[HSE] K6Mg3As4S12 [I-43d, #220]: mean atomic volume = 28.0 A^3/atom
[r²SCAN] NaSr2C6S2 [R3m, #160]: mean atomic volume = 16.6 A^3/atom